First-principles data

## trigonal H1 Mg1 P1 Ra1 (space group P3m1)
HSE06 hybrid DFT results
calculated band gap: 2.7 eV

## yavapaiite-type BaGeP2O8 (space group C2/m)
HSE06 hybrid DFT results
calculated band gap: 6.5 eV

## alpha-Bi2SeO5
HSE06+D3(BJ) results
calculated band gap: 4.1 eV

## Ruddlesden-Popper Ba2ZrO4, -4.5% biaxial strain in the (001) plane
HSE06 hybrid DFT results
calculated band gap: 4.8 eV

## tetragonal Al2 As3 B1 (space group I-4m2), at 8 GPa
DFT-LDA results
calculated band gap: 0.6 eV

## ceria (CeO2) (space group Fm-3m), -0.8% biaxial strain in the (001) plane
PBEsol+SOC results
calculated band gap: 1.9 eV
observed: unstrained CeO2 (Fm-3m): band gap 3.2 eV (bulk)

## trigonal Br6 Hg1 In1 Rb1 (space group P312)
DD-PBE0 results
calculated band gap: 4.5 eV

## tetragonal Fr1 K2 O4 Ta1 (space group I-42m)
HISS results
calculated band gap: 5.8 eV

## NaPCO (space group R-3)
HSE06 hybrid DFT results
calculated band gap: 4.0 eV

## trigonal Cd1 Mg1 S1 Se1 (space group P3m1), +3% biaxial strain in the (0001) plane
M05-2X results
calculated band gap: 4.5 eV

## monoclinic ordered Sn0.5Si0.5 (space group Cm)
DFT (PBEsol) results
remark: doubtful: it relaxed to a cell whose proportions differ from the given one's by over 8%
calculated band gap: 0.3 eV

## monoclinic Cd4 S3 Se1 Te2 Zn2 (space group C2), -1.5% biaxial strain in the (001) plane
HSE06 hybrid DFT results
calculated band gap: 1.5 eV